formula & symmetry & system & theory & result \\
\hline
cubic In6Al2O & Fm-3m & - & DFT (r2SCAN) & electronic density of states near the Fermi level (within about 0.2 eV) 0.423 states/eV per atom \\
orthorhombic tungsten diarsenide & Cmc21 & - & DFT (PBEsol) & electronic density of states near the Fermi level (within about 0.2 eV) 0.212 states/eV per atom; energy relative to the C2/m phase 65.18 meV per atom \\
monoclinic Ga3Al2N4Sb & Cm & +1% biaxial strain in the (001) plane & DFT (r2SCAN) & electronic density of states near the Fermi level (within about 0.2 eV) 0.174 states/eV per atom \\
tetragonal HfNi2Si2 & I4/mmm & - & DFT (r2SCAN) & electronic density of states near the Fermi level (within about 0.2 eV) 0.487 states/eV per atom \\
trigonal BaCuSeO6 & P312 & - & LDA+U & electronic density of states near the Fermi level (within about 0.2 eV) 0.580 states/eV per atom \\
MnFe3CoNi3 & Imm2 & on the lattice of MnFe3PtNi3 & DFT (PBEsol) & electronic density of states near the Fermi level (within about 0.2 eV) 1.166 states/eV per atom; maximum spin magnetic moment on a single atom 2.894 Bohr magnetons \\
trigonal TlPtBiO6 & P312 & - & TM & electronic density of states near the Fermi level (within about 0.2 eV) 0.174 states/eV per atom \\
tetragonal U4Ir4TlIn & P4/m & +2.25% biaxial strain in the (001) plane & DFT (r2SCAN) & electronic density of states near the Fermi level (within about 0.2 eV) 1.172 states/eV per atom; spin polarisation in the vicinity of the Fermi level 43.67 %; maximum spin magnetic moment on a single atom 1.852 Bohr magnetons \\